Task: estimate the MACE-MPA-0 (machine-learned potential) result for substitutional Ge on the In site (14-fold site) in In3LaY2 in #123 (1 out of 12).
Answer: energy of substitution 0.0 eV

Task: estimate the PET-OMAD-S (machine-learned potential) result for Rh2Zn in #139.
Answer: single-crystal elastic constant C44 119.9 GPa, VRH Poisson's ratio 0.277, polycrystalline P-wave velocity 5.573 km s⁻¹, aggregate shear-wave velocity VS 3.096 km s⁻¹ and Debye temperature derived from elastic moduli 432.8 K

Task: estimate the HISS result for substitutional Mg on the Nb site (11-fold site) in pentaniobium trisilicide in #69 (1 out of 20).
Answer: D(E) averaged from about 0.4 eV below to about 0.4 eV above EF 0.260 states/eV per atom

Task: estimate the HSE06 result for ordered Ba0.5Ca0.5Te2 in #125.
Answer: lattice parameter a 7.013 angstrom, c-axis length 8.537 angstrom, theoretical density 5.440 g/cm3, ⟨dNN⟩ 3.000 angstrom and average bond length from Ba to its 8 closest atoms 3.575 angstrom

Q: What does r²SCAN give for Ca2Pd6Sb(100) surface in #12 (slab thickness = 9.5 Å)?
A: The work function Φ is 3.8 eV.

Q: What does r2SCAN+SOC give for substitutional Pb on the In site in InLaZn in #186 (1 out of 8)?
A: The D(E) averaged from about 0.4 eV below to about 0.4 eV above EF is 0.395 states/eV per atom.

Task: estimate the HSE06 result for C5HfNb2Ta2 in #12.
Answer: theoretical band-gap energy 0.0 eV

Q: What does LDA give for CuInSSe in #9?
A: The ΔHf is -0.5 eV atom⁻¹.